Computed values

With a collision-limit estimate on ωB97M-V//PBE0-D3(BJ), we obtain for the gas-phase reaction V(NtBu)(OiPr)3 → V(NtBu)(OiPr)2 + OiPr (remark: not checked against measurements) a log10 of an upper bound on the high-pressure rate constant in s⁻¹ at 200 °C of -16.3, a log10 of an upper bound on the high-pressure rate constant in s⁻¹ at 300 °C of -9.8 and a log10 of an upper bound on the high-pressure rate constant in s⁻¹ at 400 °C of -5.2.
With RPBE on r2SCAN+rVV10 geometries, we obtain for Bi adatom on a free-standing 1T-PtSe₂ monolayer containing a single top-layer Se vacancy (remark: the same calculation in r2SCAN+rVV10 missed its lab check; may not be converged) a −ΔE_ads at the most stable site, relative to the free atom of 2.47 eV, a saddle-point energy for permeation relative to the free atom of 0.15 eV, an energy at the global minimum site vs. adatom on the pristine sheet of -2.26 eV and a saddle-point energy for permeation through the sheet, relative to an adatom on the pristine sheet of 0.36 eV.
Calculations on a C atom (bonded to 2 H, C and Ru) of intact adsorbed RuCpEt(CO)2 on bare Ru(0001) (coverage 0.99 per nm²) with r2SCAN ΔSCF on r2SCAN+rVV10 geometries (remark: not checked against measurements; at best metastable, as a reacted form is lower) yield a core-level C 1s binding-energy shift (relative to C bonded to 2 H, C and Ru in gaseous RuCpEt(CO)2, after adding the adsorbate-free surface's work function) of -0.94 eV, an initial-state part of the C 1s shift (relative to C bonded to 2 H, C and Ru in gaseous RuCpEt(CO)2, after adding the adsorbate-free surface's work function) of 1.19 eV and a final-state (screening) part of the C 1s shift (relative to C bonded to 2 H, C and Ru in gaseous RuCpEt(CO)2, after adding the adsorbate-free surface's work function) of -2.13 eV.
Calculations on the reaction Al(CH3)3F* + MoOF3* → Al(CH3)2F* + MoO(CH3)F3* on Mo(110) with RPBE//rev-vdW-DF2 (remark: this method puts whole depositions too far uphill; a pose with a barely broken bond is lower) yield a reaction energy for separately adsorbed reactants and products of -0.16 eV.
Calculations on the gas-phase dissociative electron attachment e⁻ + W(NtBu)(NMe2) → W(NMe2) + NtBu⁻ with B2GP-PLYP-D3(BJ)//ωB97X-D3(BJ) (remark: not checked against measurements; a ground state's spin is unsure) yield a 0 K thermochemical threshold energy of 5.32 eV.
Calculations on the surface reaction Pt(CH₃)(CO)_ads → Pt(CH₃)_ads + CO_ads over Pt(111) with RPBE//rev-vdW-DF2 yield a transition-state energy relative to the adsorbed reactant of 0.39 eV.
With DFT (PBEsol), we obtain for randomly distributed substitutional Co on Al sites in cobalt aluminide [Pm3̄m, No. 221] (6.1 per 100 lattice sites, or 12% of the Al sites, begun with parallel moments) a magnetic moment magnitude averaged over atoms of 0.22 μB and a max. abs. site magnetic moment of 1.76 μB.
Calculations on the H–H complex (Hᵢ–Hᵢ) in anatase titania (charge +2, atom: O with 1 H at 0.98 Å and 3 Ti at 2.09 to 2.20 Å, 1.0 Å from the defect) with HSE06 ΔSCF on r2SCAN geometries (remark: such values missed their lab check) yield a binding-energy shift of the O 1s photoemission peak from its position in the defect-free material of 1.96 eV.
Calculations on the initial uptake of (tert-butyl)phosphine with no inhibitor on bare Si(100), with buckled dimers (p(2×2)) versus amorphous Si3N4 with 4.3 NH2 and 4.3 NH per nm² (precursor at 10 Pa) with transition-state theory on r2SCAN+rVV10 (no better than guessing on published processes) (remark: this method missed its lab check on sticking probabilities; first steps on ideal surfaces, not a film's selectivity; one patch of a glass that a learned potential made; the limits are for a further step that takes 1 s or no time; the slab has a lower form; this approach missed its lab check on selectivity; uptake on bare Si may be too low) yield a lower limit of the log10 uptake rate ratio (bare Si/Si₃N₄) at 400 °C of 14.7, a lower limit of the log10 uptake rate ratio (bare Si/Si₃N₄) at 500 °C of 11.4, a lower limit of the log10 uptake rate ratio (bare Si/Si₃N₄) at 600 °C of 9.4, an upper limit of log10 selectivity (ratio of uptake rates) for bare Si over Si₃N₄ at 400 °C of 18.5, an upper limit of log10 selectivity (ratio of uptake rates) for bare Si over Si₃N₄ at 500 °C of 17.1 and an upper limit of log10 selectivity (ratio of uptake rates) for bare Si over Si₃N₄ at 600 °C of 15.7.
With HSE06 + Boltzmann transport with a constant mean free path, we obtain for YB₂C₂ [P4/mbm, No. 127] (r2SCAN structure) (remark: the same calculation in r2SCAN missed its lab check) a normal Hall coefficient at 295 K (low field along a, negative for n-type conduction) of -3.19 ×10⁻¹⁰ m³/C, an ordinary part of the weak-field Hall coefficient at 295 K for H//c (R_H < 0 if electron-like) of -1.73 ×10⁻¹⁰ m³/C and an ordinary Hall coefficient R_0 in the weak-field limit at 295 K, averaged over directions (negative for electron-like carriers) of -2.70 ×10⁻¹⁰ m³/C.
With DD-r2SCAN, we obtain for the vacancy–Li complex (Vac_{In}–Li_{Zn}) in IGZO [P2/m, No. 10] (with its cations ordered, on the In site with 6 O neighbours at a mean 2.19 Å, net spin 1 μB at charge -1 and 2 μB at charge -2, in a metastable form at charge -1) (remark: may be a broken-symmetry spin state; one charge is never the lowest (negative U); other motions may carry the capture; the carrier changes its orbital on the way; such barriers missed their lab check, and real ones can be far lower) a Marcus barrier for conduction-band electron capture by the -1 charge state of 0.37 eV.
Calculations on an interstitial N2 molecule in amorphous In-Zn oxide (In:Zn = 2:1) (at a site beside a void where it rests at charge 0 as an N2 molecule, with N bonded to Zn at 2.14 Å, and N bonded to Zn at 2.24 Å, Fermi level at the conduction band minimum, against N2 gas) with DD-PBE0 (remark: a learned potential made the glass; not checked against measurements; without dispersion; one site in one model) yield an energy required to form the defect in charge state 0 of 1.76 eV.